N2 W1 (space group P$\bar{6}$m2, no. 187), -2.4% (10$\bar{1}$0) biaxial strain by PET-OMAD-S (machine-learned potential) => energy difference ΔE with respect to the unstrained lattice 28.81 meV per atom, half-trace of the in-plane stress tensor (compression negative) -20.97 GPa